First-principles data

According to hybrid DFT (HSE06), the hexagonal YH₃O₃ (0001) surface (5.2 Å film) has a separation of the film's two opposite outermost atomic planes of 4.908 Å and a minimum interatomic distance of 0.960 Å. At the hybrid DFT (HSE06) level, the (11-20) surface of Rb2NaMnH6 in P-3m1 (8.9 Å film) shows a separation of the film's two opposite outermost atomic planes of 8.131 Å and a minimum interatomic distance of 1.664 Å. According to DFT (r2SCAN), the CsCl-type CsH (1 1 0) surface in Pm3̄m (10.5 Å film) has a separation of the film's two opposite outermost atomic planes of 8.076 Å and a minimum interatomic distance of 3.184 Å. At the hybrid DFT (HSE06) level, the (1 1 0) surface plane of Rb₂PtH₆ (rubidium platinum hydride) in Fm3̄m (11.9 Å film) shows a separation of the film's two opposite outermost atomic planes of 11.17 Å and a minimum interatomic distance of 1.625 Å.